Crystal  Symmetry  System  Theory  Remark  Result
bixbyite In2O3  Ia-3, cubic  substitutional Co impurity at the In site (Co_In), charge +1, spin 1/2, on the In site with 6 O at a mean 2.18 Å, about S6 symmetry, nucleus: In with 6 O at 2.11 to 2.22 Å, 3.82 Å from the atom with the most spin, mean of 6 alike  HSE06 hybrid DFT  -  indium-115 quadrupole coupling constant eQV_zz/h -146 MHz; asymmetry parameter η 0.39; net unpaired spin inside the atomic Voronoi polyhedron 0.001 electrons; PAW-sphere s spin population of the atom 0.001 electrons; p-projected spin magnetization within the atom's PAW sphere 0.001 electrons; atomic d spin population ρd (PAW sphere) -0.001 electrons
adsorbate-free InP(110)  -  reaction AsH3(g) → AsH2* + H* (dissociative adsorption; AsH2 goes to the In atom and H to the P atom) at two bonded surface atoms (bare In and bare P), 1.47 nm² cell  r²SCAN+rVV10  -  zero-point energy correction to the activation barrier from the adsorbed state -0.10 eV; vibrational zero-point contribution to the saddle-point energy relative to the reactants at infinite separation -0.05 eV; ZPE correction to E_ads (before reaction) 0.05 eV; zero-point correction to the reaction energy (from the separated reactants to the product) 0.04 eV
w-AlN:La with La at 4.17% of cation sites  -  stress-free, one quasi-random Al46La2N48 cell  r²SCAN+rVV10  this method missed its lab check  basal-plane high-frequency permittivity ε∞,11, 3 ∥ c 4.44; high-frequency dielectric constant parallel to the c axis 4.60
unmodified iridium (111)  -  ordered monolayer of the carboxylic acid C19H38O2 (R-COOH → RCOO* + ½ H2, R = octadecyl), 4.49 molecules per nm², 2 per cell  r²SCAN+rVV10 on rev-vdW-DF2 geometries  not checked against measurements  bare-substrate work function 5.64 eV
orthorhombic Si2N2O  Cmc21, orthorhombic  Al–H complex (Al_Si–H_i), charge 0  r2SCAN meta-GGA  such values missed their lab check  initial-state N 1s core-level shift ΔEB with respect to the perfect crystal for the atom at 1.1 Å from the defect centre 1.54 eV; initial-state O 1s core-level shift ΔEB with respect to the perfect crystal for the atom at 1.9 Å from the defect centre -0.93 eV; initial-state N 1s core-level shift ΔEB with respect to the perfect crystal for the atom at 2.3 Å from the defect centre -0.85 eV; initial-state Si 2p core-level shift ΔEB with respect to the perfect crystal for the atom at 2.4 Å from the defect centre 0.47 eV; initial-state Si 2p core-level shift ΔEB with respect to the perfect crystal for the atom at 2.5 Å from the defect centre 0.46 eV; initial-state N 1s core-level shift ΔEB with respect to the perfect crystal for the atom at 2.7 Å from the defect centre -0.71 eV
the reaction MoCl4* + H* → MoCl3* + HCl* on Si-terminated Mo3Si(110)  -  -  r²SCAN+rVV10//rev-vdW-DF2  the same calculation in rev-vdW-DF2 missed its lab check; the saddle is only one stage's, and another may be higher; DFT didn't follow the whole path  activation barrier with respect to the separately adsorbed reactants 0.98 eV
WCl2 adsorbed on Si-terminated tetragonal WSi2(112)  -  -  rev-vdW-DF2  -  sum of net atomic Bader charges over the adsorbate -0.63 e; work function change upon adsorption at one adsorbate per 1.24 nm² 0.43 eV; highest harmonic vibrational frequency of the adsorbate 339 1/cm
amorphous Ga-Zn oxide (Ga:Zn = 1:5)  -  Zn atom (bonded to 4 O; 3.49 Å from the defect) at an O vacancy holding one H (charge +1; as H on metal; the missing O was bonded to 1 Ga and 3 Zn; nearest metals Zn at 1.5 Å, Zn at 2.1 Å, Zn at 2.1 Å, Ga at 2.4 Å and Zn at 3.4 Å)  HSE06 on r²SCAN geometries  such values missed their lab check; a learned potential made the glass  ⁶⁷Zn NMR quadrupolar coupling parameter C_Q 27.0 MHz
gas-phase dissociative ionization e⁻ + NHiPr → NiPr⁺ (rearranged) + H + 2 e⁻  -  parent molecule: isopropylaminyl radical  r²SCAN-D4//ωB97X-D3(BJ)  not checked against measurements  thermochemical threshold at 0 K 9.88 eV
amorphous 1:3:2 indium-gallium-zinc oxide  -  Zn atom (bonded to 4 O at 1.92 to 2.02 Å), defect-free, quenched sample 1  r2SCAN meta-GGA  such values missed their lab check; a learned potential made the glass  ⁶⁷Zn NMR quadrupolar coupling parameter C_Q 15.2 MHz; electric field gradient asymmetry parameter 0.07
corundum (Al2O3)  -  substitutional Fe impurity at the Al site (Fe_Al), charge -1, spin 2, about C1 symmetry, nucleus: Fe with 6 O at 1.95 to 2.16 Å, part of the defect and with the most spin  HSE06 hybrid DFT  -  net unpaired spin inside the atomic Voronoi polyhedron 3.662 electrons; PAW-sphere s spin population of the atom 0.015 electrons; p-projected spin magnetization within the atom's PAW sphere 0.023 electrons; atomic d spin population ρd (PAW sphere) 3.597 electrons
amorphous InGaZnO4 (a-InGaZnO4)  -  O atom (bonded to 3 In and 1 Ga; 3.34 Å from the defect) at an O vacancy holding two H (charge 0; as one H on metal and a hydroxyl; the missing O was bonded to 3 In; nearest metals In at 2.0 Å, In at 2.1 Å, In at 2.3 Å, Zn at 3.0 Å and Zn at 3.2 Å)  HSE06 on r²SCAN geometries  such values missed their lab check; a learned potential made the glass; it may ionize in a larger cell; includes a lasting rearrangement of the glass  C_Q(¹⁷O) 3.30 MHz